First-principles data

compound & system & theory & remark & result \\
\hline
rearranged form of bare monoclinic HfO2(001), then modified (O replaced by 2 F: 2.8 per nm²) & recoil ejection of Hf from the surface, kick along the outward normal to the Hf atom, which has 4 Hf-O and 2 Hf-F bonds to the surface and lies 1.21 Å below the highest atom, 1.06 nm² cell at 0 K, one trajectory after a recoil of 17.24 eV, the departing fragment being the kicked atoms with any ligands that hung on them, less any that have broken away & r2SCAN molecular dynamics & - & height gained by the departing fragment at t = 145.09 fs 3.51 Å; height gained by the departing fragment at t = 188.08 fs 4.02 Å \\
initially clean Al(100) with 9.4 F atoms added per nm² & recoil ejection of AlF from the surface, kick along the outward normal to the group AlF as a whole, which has 4 Al-F bonds to the surface and whose Al lies 2.09 Å below the highest atom, 1.27 nm² cell at 0 K, one trajectory after a recoil of 10.63 eV, the departing fragment being the kicked atoms with any ligands that hung on them, less any that have broken away & r2SCAN molecular dynamics & may be off, as the trajectory didn't conserve energy well & height gained by the departing fragment at t = 8.11 fs 0.53 Å; height gained by the departing fragment at t = 16.87 fs 1.02 Å; height gained by the departing fragment at t = 27.41 fs 1.50 Å; height gained by the departing fragment at t = 40.27 fs 2.01 Å; height gained by the departing fragment at t = 56.7 fs 2.57 Å; height gained by the departing fragment at t = 73.41 fs 3.03 Å \\